First-principles data

Formula & Space group & Functional & Remark & Result \\
\hline
Th2H2TeS2 & #166 & r2SCAN+rVV10 & - & ⟨q_Bader⟩(Th) 2.25 e; ⟨q_Bader⟩(H) -0.60 e; ⟨q_Bader⟩(Te) -1.05 e; ⟨q_Bader⟩(S) -1.12 e \\
Nb8Ge & #69 & r2SCAN & metallic, and in good metals electrons carry most of the heat & electronic thermal conductivity κe at room temperature estimated using the Wiedemann-Franz law 9.5 W m-1 K-1; bulk-to-shear modulus ratio 3.84; longitudinal acoustic velocity 5.27 km s⁻¹; shear wave velocity 2.32 km s⁻¹; average sound velocity 2.62 km s⁻¹; Debye temperature 299 K; κ_min 0.81 W m-1 K-1 \\
Zr2MoSi2 & #127 & r2SCAN & - & CIE 1976 lightness 77; color coordinate a* -2; CIELAB yellow-blue coordinate b* 3; CIELAB chroma 4 \\
Ba2PtAu6Bi & C2/m & r2SCAN & - & Bi 6s orbital occupancy per atom 1.9; normalized first moment of the occupied Bi 6s projected density of states about EF -11.06 eV; Bi 6p orbital occupancy per atom 3.9; normalized first moment of the occupied Bi 6p projected density of states about EF -2.90 eV \\